Calculated properties

DFT-LDA gives neutral antisite indium on the yttrium sublattice (next to 2 In and 4 Se) in tetragonal InSe4Y5 [I4/m] (30-atom supercell, elemental reference states) (remark: doubtful: it includes the strain energy of another functional's geometry) an E_form of 2.42 eV.